{"compound": "CF2C(O)CHC(CF3)O adspecies on the Al termination of CuAl2(001) (theta phase)", "method": "optB88-vdW//rev-vdW-DF2", "remark": "the same calculation in rev-vdW-DF2 missed its lab check", "formation energy referenced to gas-phase H2O, CH4, HF and H2 [eV]": 5.72}
{"compound": "InGaZnO4 with an amorphous structure", "system": "O atom (bonded to 1 In, 1 Ga and 2 Zn; 3.94 Å from the defect) at interstitial H (charge -1; as a hydroxyl; nearest metals Zn at 2.6 Å, Ga at 2.7 Å, In at 2.7 Å, Zn at 2.8 Å and Ga at 2.8 Å)", "method": "HSE06 on r²SCAN geometries", "remark": "such values missed their lab check; a learned potential made the glass; metals trap two of the electrons, and in HSE06 such forms are almost never as stable as charge +1; the sign means little, as η is near 1", "¹⁷O quadrupolar coupling constant C_Q [MHz]": -2.50}
{"compound": "gas-phase reaction Al(C2H5)Cl2 → Al(C2H5)Cl + Cl", "method": "a collision-limit estimate on r²SCAN-D4//PBE0-D3(BJ) with Lindemann falloff", "remark": "not checked against measurements", "decadic logarithm of the maximum rate coefficient in s⁻¹ at 300 °C in 100 Pa of N2": -27.3}
{"compound": "Rh(CH2CHCH)(CO)2 adsorbed at the Si-terminated (011) face of MnP-structured RhSi, with axes b < a < c", "method": "r²SCAN+rVV10//rev-vdW-DF2", "remark": "the same calculation in rev-vdW-DF2 missed its lab check", "formation energy w.r.t. Rh(s) + CH4(g) + H2O(g) + H2(g) [eV]": 5.77}
{"compound": "p(2×2)-O/Ir(111) (0.25 ML, fcc hollow)", "system": "N atom (bonded to 2 C and Zr, and to Ir of the surface; one of 2 alike) of intact adsorbed Zr(NMe2)4, adsorbate coverage of 0.98 per nm²", "method": "PBEsol ΔSCF on r²SCAN+rVV10 geometries", "remark": "its lab check passed, but had no case like this", "N 1s BE (vs. E_F, one-point calibration to experiment) [eV]": 397.98}
{"compound": "SrRuO3/t-KNbO3 (P4mm)/SrRuO3 (001) junction with RuO2-terminated electrodes at zero bias (short circuit)", "system": "17 cation planes thick, ending in KO, cubic perovskite SrRuO3 strained to fit the film, abrupt single-domain model, planes counted from the interface that the polarization points away from", "method": "r²SCAN+rVV10", "remark": "not checked against measurements", "N(E_F) in cation plane 1 [per eV per cation]": 0.019, "N(E_F) in cation plane 2 [per eV per cation]": 0.038, "N(E_F) in cation plane 3 [per eV per cation]": 0.0014, "N(E_F) in cation plane 4 [per eV per cation]": 0.0022, "N(E_F) in cation plane 5 [per eV per cation]": 4.3e-05, "N(E_F) in cation plane 6 [per eV per cation]": 0.00016}
{"compound": "the gas-phase dissociative ionization e⁻ + WHCl4 → WHCl3⁺ + Cl + 2 e⁻", "method": "B2GP-PLYP-D3(BJ)//ωB97X-D3(BJ)", "remark": "not checked against measurements", "thermochemical threshold at 0 K [eV]": 11.10}
{"compound": "reaction Mo((CH3)3CN)2(N(CH3)2)2* → Mo((CH3)3CN)(N(CH3)2)2* + (CH3)3CN* on Mo(110) precovered with 4.6 H per nm²", "system": "A = 1.75 nm²", "method": "r²SCAN+rVV10//rev-vdW-DF2", "remark": "the same calculation in rev-vdW-DF2 missed its lab check on clean surfaces' barriers", "activation energy (E_a) relative to the adsorbed reactant state [eV]": 0.50, "TS energy vs. gas-phase reactant [eV]": -4.74, "transition-state energy relative to that on the clean surface, both referenced to the gas phase [eV]": 0.08}
{"compound": "bare Ru(0001) following fluorine adsorption, 15.9 × 10¹⁴ cm⁻² F added", "system": "reaction HF(g) → F(surface) + 1/2 H2(g), cell area 0.76 nm²", "method": "r²SCAN+rVV10", "remark": "this method missed its lab check", "average ΔE of reaction over the coverage range from zero to the present coverage [eV]": -0.12}
{"compound": "bulk Rh", "space_group": "Fm-3m", "system": "etch reaction Rh(s) + 2 HCl(g) + 2 PMe3(g) → RhCl2(PMe3)2(g) + H2(g)", "method": "r²SCAN+rVV10", "ΔE_overall per atom removed [eV]": -1.77}
{"compound": "α-cristobalite SiO2(101) with 4.9 single silanols per nm²", "system": "etch step (*O)3ZrF + HCl(g) → (*O)2ZrClF···*OH (HCl adding across the Zr-O back bond; Zr in place of the reacting Si atom), 1.63 nm² cell", "method": "rev-vdW-DF2//r²SCAN+rVV10", "remark": "r2SCAN+rVV10 missed its lab check on barriers", "transition-state energy relative to the separated reactants [eV]": -0.20, "reverse activation energy [eV]": 0.38}
{"compound": "gas-phase reaction Si(allyl)(OMe)3 → Si(OMe)3 + allyl", "method": "a collision-limit estimate on PBE0-D3(BJ)", "remark": "not checked against measurements", "log10(k∞,max/s⁻¹) at 200 °C": -15.8, "log10(k∞,max/s⁻¹) at 300 °C": -9.6, "log10(k∞,max/s⁻¹) at 400 °C": -5.3}